{"compound": "InGaZnO4 in a low-density amorphous state at 5.24 g/cm³", "system": "O atom (bonded to 2 In and 1 Zn; 2.86 Å from the defect) at interstitial H (charge +1; as a hydroxyl; nearest metals Zn at 2.5 Å, In at 2.7 Å, Zn at 3.0 Å, Zn at 3.1 Å and Ga at 3.4 Å)", "method": "LAK on r2SCAN geometries", "remark": "such values missed their lab check; a learned potential made the glass; includes a lasting rearrangement of the glass", "quadrupole coupling C_Q of ¹⁷O [MHz]": 3.56}